At the HISS level, C-site N near the boundary between SiO2 and polar-face 4H-SiC (3.9 Å into the 4H-SiC from interface 1, the Si face, (0001), of 4H-SiC against SiO2, at a site bonded to 4 Si) (remark: one site in one model; shallow levels aren't counted) shows a q(EF = E_VBM), 4H-SiC of 1 e and a stable charge state at the CBM of 4H-SiC of -1 e.